First-principles data

* one Cr atom on free-standing monolayer 1H-MoS2 with one S vacancy in the top face, under 6% biaxial tensile strain, where it lands from below: r2SCAN+rVV10 (remark: this method missed its lab check) atom height above the monolayer mid-plane -2.35 Å
* one Ta atom on free-standing monolayer 1H-MoS2 with one S vacancy in the top face, under 2% biaxial tensile strain, where it lands from below: r2SCAN+rVV10 (remark: this method missed its lab check) atom height above the monolayer mid-plane -1.74 Å
* lone scandium adatom on suspended monolayer 1H-WSe2 with one oxygen dopant replacing an Se atom of the upper face, at the transition state for passing through: r2SCAN+rVV10 atom height above the monolayer mid-plane -0.86 Å, q_Bader(Sc) 1.50 e, Hirshfeld spin population of Sc, N↑ − N↓ 0.22 Bohr magnetons, spin moment of the whole cell (N↑ − N↓) 1 Bohr magnetons, minimum Sc–Se distance 2.37 Å, minimum Sc–W distance 2.58 Å